{"compound": "Fe4Rh5Cu", "space_group": "P4/mmm", "method": "r2SCAN meta-GGA", "distance between the nearest iron and rhodium atoms [Å]": 2.52, "distance between the nearest rhodium and copper atoms [Å]": 2.58}
{"compound": "C16H14N4O4", "space_group": "P-1, No. 2", "method": "r2SCAN+rVV10", "distance between the nearest hydrogen and nitrogen atoms [Å]": 1.01, "distance between the nearest carbon and hydrogen atoms [Å]": 1.08, "distance between the nearest oxygen and nitrogen atoms [Å]": 1.23, "distance between the nearest carbon and nitrogen atoms [Å]": 1.31, "distance between the nearest carbon and oxygen atoms [Å]": 1.36, "C–C nearest-neighbor distance [Å]": 1.37}
{"compound": "Au(SeH)Se", "space_group": "C2/m, No. 12", "method": "r2SCAN+rVV10", "distance between the nearest hydrogen and selenium atoms [Å]": 1.52, "distance between the nearest gold and selenium atoms [Å]": 2.47}
{"compound": "BaSr2In", "space_group": "P4mm", "method": "r2SCAN meta-GGA", "distance between the nearest strontium and indium atoms [Å]": 3.48, "distance between the nearest barium and indium atoms [Å]": 3.67, "Sr–Sr nearest-neighbor distance [Å]": 4.15}
{"compound": "Ti2MnSi2", "space_group": "P4/mbm, No. 127", "method": "r2SCAN meta-GGA", "Si–Si nearest-neighbor distance [Å]": 2.35, "distance between the nearest manganese and silicon atoms [Å]": 2.49, "distance between the nearest titanium and silicon atoms [Å]": 2.53}
{"compound": "CoRuZnGa", "space_group": "I-4m2", "method": "r2SCAN meta-GGA", "distance between the nearest cobalt and gallium atoms [Å]": 2.58, "distance between the nearest cobalt and zinc atoms [Å]": 2.58, "distance between the nearest ruthenium and zinc atoms [Å]": 2.58}
{"compound": "CsLaZnSe3", "space_group": "Cmcm, No. 63", "method": "r2SCAN+rVV10", "distance between the nearest zinc and selenium atoms [Å]": 2.43, "distance between the nearest lanthanum and selenium atoms [Å]": 2.98, "distance between the nearest cesium and selenium atoms [Å]": 3.63}
{"compound": "Y6AgSi2S14", "space_group": "P1, No. 1", "method": "r2SCAN meta-GGA", "distance between the nearest silicon and sulfur atoms [Å]": 2.10, "distance between the nearest silver and sulfur atoms [Å]": 2.56, "distance between the nearest yttrium and sulfur atoms [Å]": 2.72}
{"compound": "Ti3Nb2Si4", "space_group": "P21/c", "method": "r2SCAN meta-GGA", "Si–Si nearest-neighbor distance [Å]": 2.36, "distance between the nearest titanium and silicon atoms [Å]": 2.46, "distance between the nearest niobium and silicon atoms [Å]": 2.66}
{"compound": "PdV2Se4S2", "space_group": "C2/m, No. 12", "method": "r2SCAN+rVV10", "distance between the nearest palladium and sulfur atoms [Å]": 2.32, "distance between the nearest vanadium and sulfur atoms [Å]": 2.36, "distance between the nearest palladium and selenium atoms [Å]": 2.45, "distance between the nearest vanadium and selenium atoms [Å]": 2.50}
{"compound": "PbMn3(CO3)4", "space_group": "R32", "method": "r2SCAN+U", "distance between the nearest carbon and oxygen atoms [Å]": 1.28, "distance between the nearest manganese and oxygen atoms [Å]": 2.13, "distance between the nearest lead and oxygen atoms [Å]": 2.53}
{"compound": "AuInZrTe3", "space_group": "P21/m, No. 11", "method": "r2SCAN+rVV10", "distance between the nearest gold and tellurium atoms [Å]": 2.72, "distance between the nearest zirconium and tellurium atoms [Å]": 2.85, "distance between the nearest indium and tellurium atoms [Å]": 3.27}